| Crystal | Symmetry | Case | Method | Remark | Result | measured |
|---|---|---|---|---|---|---|
| Ag4Cu5 | - | (001) film, about 12 Å thick ({531} on the underlying cubic axes) | HSE03 | - | density of states within about 0.2 eV of the Fermi level 0.246 states/eV per atom | - |
| Hf4ZrS5Se5 | Cm | sheet, 1 layer | MACE-MPA-0+D3(BJ) (machine-learned potential) | - | formation energy -1.43 eV/atom | - |
| Y4N2Te3 | C2/m | - | r²SCAN | - | calculated band gap 1.24 eV | - |
| Sc5S6 | C2/m | - | r²SCAN | - | volume 19.0 Å³/atom | - |
| Sc5As4Se | Immm | neutral V_Sc (site 1 of 3), periodic cell with 30 atoms | DFT-LDA | - | density of states within about 0.4 eV of the Fermi level 0.187 states/eV per atom | - |
| Fe5Pt4Pd(110) surface | P4/mmm | 7.6 Å slab | r²SCAN | - | surface energy 2.25 J/m2 | - |
| Mg3RhCu2In3(10-10) surface | P-62m | 6.6 Å slab | SOGGA | doubtful: it includes the strain energy of another functional's geometry | surface energy 1.04 J/m2 | - |
| ordered HfSe0.5Te1.5 | Pm | two-dimensional (2D) nanosheet, 1L | r2SCAN+D3(BJ) | - | mean distance to the nearest neighbour 2.776 Å; height between the outermost atoms 3.557 Å; lattice constant a 3.933 Å; lattice constant b 6.798 Å | - |
| FeRh4Si2 | R-3m | - | vdW-DF-C09 | - | net magnetic moment 0.57 μB/atom | - |
| CoNiCuAl | F-43m | - | r²SCAN | doubtful: it includes the strain energy of another functional's geometry | formation energy -0.21 eV/atom | - |
| iron tetranitride (FeN4) | P-1 | (110) slab, 5.3 Å slab | r²SCAN | - | mean distance to the nearest neighbour 1.417 Å; distance between the film's outermost nuclei 4.605 Å; shortest distance between two atoms 1.262 Å | - |
| CoCuInBi | Pmc21 | (110) surface, 9.7 Å film | GGA-PBEsol | doubtful | density of states within about 0.2 eV of the Fermi level 0.780 states/eV per atom | - |
| stannite Ag2CdGeSe4(100) surface | I-42m | 11.7 Å slab | DFT-LDA | doubtful: it includes the strain energy of another functional's geometry | surface energy 0.64 J/m2 | - |
| PtTa2Te2Se4 | C2/m | - | rVV10 | - | volume 24.7 Å³/atom | - |
| chalcopyrite ZnGeAs2 | I-42d | Ta substituting for Ge, 10% Ta | r²SCAN | - | net spin moment of the cell 1 μB; largest spin moment on one atom 0.523 μB | - |
| molybdenum diphosphide (MoP2) | Cmc21 | In_Mo, sublattice concentration 1/12 | r2SCAN+rVV10 | - | substitution energy 4.36 eV | - |
| Ti4CN3 | Cmmm | - | PBEsol+U | - | density of states within about 0.4 eV of the Fermi level 0.355 states/eV per atom | - |
| RuCo2Ni2(100) surface | C2/m | 7.2 Å slab | optPBE-vdW | - | work function 5.07 eV | - |
| Sc5Si3 | P63/mcm | Ca_Sc (8-fold site), sublattice concentration 1/30 | rVV10 | - | density of states within about 0.4 eV of the Fermi level 0.679 states/eV per atom | - |
| Nb8N | P42/mnm | W_Nb (14-fold site), sublattice concentration 1/32 | HSE | - | density of states within about 0.4 eV of the Fermi level 0.646 states/eV per atom | - |
| Mg2Ag4SnGeSe8 | C2 | - | GGA-PBEsol | - | volume 26.0 Å³/atom | - |
| Sn8Ge2S9Se | P1 | neutral Se_S (site 2 of 9), supercell size: 40 atoms, reference: pure elements | HSE | doubtful: it includes the strain energy of another functional's geometry | formation energy 0.01 eV | - |
| Cs4TlCl5(110) surface | I4 | 22.7 Å slab | r²SCAN | - | electron affinity 0.57 eV | - |
| FrAg2CuSe2 | C2/m | - | r²SCAN | - | lattice constant a 9.565 Å; lattice constant b 5.979 Å; lattice constant c 7.065 Å | - |
| Ba2In2O5 | C2/m | (001) surface, 17.8 Å film | HISS | - | ionization energy 6.29 eV | - |
| KDP-type H6AsNO4 | - | P_N, sublattice concentration 1/4 | GGA-PBEsol | doubtful: it relaxed to a cell whose proportions differ from the given one's by over 8% | substitution energy 3.32 eV | - |
| TaWMo | I4mm | - | DFT-LDA | doubtful: it includes the strain energy of another functional's geometry | formation energy -0.14 eV/atom | - |
| SrIr2GaSn | Cmme | Pb_Sn, sublattice concentration 1/6 | HSE12 | - | density of states within about 0.4 eV of the Fermi level 0.308 states/eV per atom | - |
| C40 tantalum disilicide | - | - | PET-OMat-S (machine-learned potential) | - | formation energy -0.47 eV/atom | formation enthalpy = -119.2 kJ/mol, or -0.4118 eV/atom (298 K) |
| Pd6SnTe2 | P-62m | - | SevenNet-l3i5 (machine-learned potential) | - | lowest optical phonon at the zone centre (negative if imaginary) 31.58 cm⁻¹ | - |
| awaruite (Ni3Fe) | - | Re_Ni, sublattice concentration 1/24 | PET-OMat-S (machine-learned potential) | - | substitution energy 0.83 eV | - |
| AgGeAsO5 | C2/c | neutral H interstitial, 32-atom cell | GGA-PBEsol | - | calculated widest gap near the Fermi level 0.314 eV; calculated gap between filled and empty levels 0.000 eV | - |